DFT results

| crystal | symmetry | system | theory | result |
|---|---|---|---|---|
| Ag$_3$SbS$_4$ | #121 | - | r²SCAN | formation enthalpy -0.2 eV per atom |
| zirconium nickel germanide (Zr$_3$NiGe$_3$) | #12 | (113) surface, without spin polarization | r²SCAN | E$_{vac}$ − E$_F$ 4.3 eV |
| La2GeS | R-3m | - | r2SCAN+rVV10 | net magnetic moment μ 0.0 μ_B/atom |
| yttrium nickel aluminum germanide (Y$_3$NiAl$_3$Ge$_2$) | #189 | - | r²SCAN | volumetric mass density 5.29 g/cm³; ΔE vs. competing phases -13 meV atom⁻¹; cohesive energy 4.76 eV per atom; Fermi-level density of states 0.46 per eV per atom |
| ordered AgAlTe$_{0.4375}$Se$_{1.5}$S$_{0.0625}$ | #5 | (201) surface | r²SCAN | specific surface energy 0.4 J/m^2 |
| TiNi$_6$Zn$_5$ intermetallic | #10 | - | r²SCAN | volumetric mass density 8.52 g/cm³; ΔE vs. competing phases 10 meV atom⁻¹; cohesive energy 3.63 eV per atom; Fermi-level density of states 0.37 per eV per atom |
| magnesium titanium nitride (Mg$_4$TiN$_4$) | #2 | - | r2SCAN+rVV10 | atomic volume 12 Å³/atom |
| monoclinic Ca2CoMoO6 | P2_1/c, monoclinic | - | r2SCAN+U | net magnetic moment μ 0.0 μ_B/atom |
| Y3Ga5O12 | Ia-3d | - | a search for hops corrected in HSE06 (with a learned potential, which alone relaxed some or all structures) | copper interstitial migration energy along the most favorable pathway (HSE06) 0.3 eV |
| TiAs$_2$O$_7$ | #15 | - | r²SCAN | formation enthalpy -1.9 eV per atom |
| iridium molybdenum nitride (Ir$_7$MoN$_{16}$) | #1 | - | HSE | calculated band gap E$_g$ 0.2 eV |
| ZnAl$_2$Se$_2$S$_2$ | #5 | - | r2SCAN+rVV10 | atomic volume 22 Å³/atom |